DFT (r2SCAN) run on ScSn2 (space group I4_1/amd) finished: net magnetic moment μ = 0.00 μ_B/atom